Simulation summary

magnesium metavanadate (MgV2O6) (C2/c), substitutional indium impurity at the magnesium site, substituted fraction x = 1/4 by rMS-RPBEl -> net spin moment of the cell 1 μB, largest spin moment on one atom 0.256 μB